{"compound": "CoWP", "space_group": "Pnma", "system": "(010) surface, 5.6 Å film", "method": "MACE-MPA-0 (machine-learned potential)", "γ_surf [J/m2]": 2.33}
{"compound": "MgHgSe₂", "space_group": "R3m", "system": "(112̄0) facet, t_film = 10.7 Å", "method": "SevenNet-0 (machine-learned potential)", "γ_surf [J/m2]": 0.30}
{"compound": "K₂PdC₂", "space_group": "P3̄m1", "system": "(112̄0) facet, t_film = 7.8 Å", "method": "PBE", "γ_surf [J/m2]": 0.36}
{"compound": "FeCo₂", "space_group": "P3̄m1", "system": "(0001) facet, t_film = 6.2 Å", "method": "optB88-vdW", "remark": "doubtful: it includes the strain energy of another functional's geometry", "γ_surf [J/m2]": 2.33}
{"compound": "WMn", "space_group": "Cmmm", "system": "(010) facet, t_film = 10.7 Å", "method": "PET-OMat-S (machine-learned potential)", "γ_surf [J/m2]": 2.81}
{"compound": "NaCuCl2", "space_group": "P3m1", "system": "(11-20) surface, 8.1 Å film", "method": "PET-OMAD-S+D3(BJ) (machine-learned potential)", "γ_surf [J/m2]": 0.22}
{"compound": "HfGeN₂O", "space_group": "Cc", "system": "(010) facet, t_film = 9.3 Å", "method": "TPSS", "remark": "doubtful: it includes the strain energy of another functional's geometry", "γ_surf [J/m2]": 1.35}
{"compound": "Ce2NiSi3", "space_group": "P-6m2", "system": "(11-20) surface, 4.0 Å film", "method": "r2SCAN", "remark": "doubtful: it includes the strain energy of another functional's geometry", "γ_surf [J/m2]": 1.51}
{"compound": "SnSiO₄", "space_group": "I4₁/amd", "system": "(110) facet, t_film = 4.6 Å", "method": "MACE-MPA-0 (machine-learned potential)", "γ_surf [J/m2]": 0.92}
{"compound": "CdZn₃S₂Se₂", "space_group": "P3m1", "system": "(112̄0) facet, t_film = 6.0 Å", "method": "PET-OMat-S+D3(BJ) (machine-learned potential)", "γ_surf [J/m2]": 0.50}
{"compound": "fcc copper", "system": "(110) facet, t_film = 7.6 Å", "lab value": "Cu (Fm-3m): mean surface energy 1.65 J/m² (solid-vapor)", "method": "PBEsol", "γ_surf [J/m2]": 1.90}
{"compound": "Si₂CGe", "space_group": "R3m", "system": "(112̄0) facet, t_film = 5.2 Å", "method": "PET-OMAD-S (machine-learned potential)", "γ_surf [J/m2]": 0.89}
{"compound": "fluorite-type strontium fluoride", "system": "(111) facet, t_film = 13.3 Å", "lab value": "surface energy 0.42 J/m² (single crystal, (111) face, cleavage)", "method": "PET-MAD-S 1.6 (machine-learned potential)", "γ_surf [J/m2]": 0.45}
{"compound": "cesium dichloroiodide", "space_group": "R3̄m", "system": "(112̄0) facet, t_film = 15.0 Å", "method": "LDA", "γ_surf [J/m2]": 0.14}
{"compound": "Sn₂Sb₂Te₅", "space_group": "Cm", "system": "(010) facet, t_film = 6.2 Å", "method": "PET-MAD-S 1.6 (machine-learned potential)", "γ_surf [J/m2]": 0.11}
{"compound": "Y2Pd2Pb", "space_group": "P4/mbm", "system": "(100) surface, 3.9 Å film", "method": "r2SCAN", "γ_surf [J/m2]": 1.28}
{"compound": "Li₂TaNbO₆", "space_group": "R3̄", "system": "(112̄0) facet, t_film = 10.3 Å", "method": "SevenNet-0 (machine-learned potential)", "γ_surf [J/m2]": 0.88}
{"compound": "lanthanum ditelluride", "space_group": "Pma2", "system": "(100) facet, t_film = 11.3 Å", "method": "vdW-DF", "remark": "doubtful: it includes the strain energy of another functional's geometry", "γ_surf [J/m2]": 0.57}
{"compound": "CuPt-ordered Ga2PAs", "space_group": "R3m", "system": "(11-20) surface, 3.9 Å film", "method": "PBE", "γ_surf [J/m2]": 0.48}
{"compound": "PtAs2", "space_group": "C2/m", "system": "(001) surface, 16.6 Å film", "method": "optB88-vdW", "remark": "doubtful: it includes the strain energy of another functional's geometry", "γ_surf [J/m2]": 0.83}
{"compound": "ferroelectric sodium nitrite", "system": "(100) facet, t_film = 3.5 Å", "method": "PBE+D2", "remark": "doubtful: it includes the strain energy of another functional's geometry", "γ_surf [J/m2]": 0.28}
{"compound": "cotunnite-type CaH2", "space_group": "Pnma", "system": "(010) surface, 3.5 Å film", "method": "LDA", "remark": "doubtful: it includes the strain energy of another functional's geometry", "γ_surf [J/m2]": 0.72}
{"compound": "CoP", "space_group": "Pnma", "system": "(100) surface, 7.5 Å film", "method": "PBEsol", "γ_surf [J/m2]": 2.41}
{"compound": "TaNb₂C₃", "space_group": "I4/mmm", "system": "(001) facet, t_film = 20.0 Å", "method": "PET-OMat-S (machine-learned potential)", "γ_surf [J/m2]": 1.22}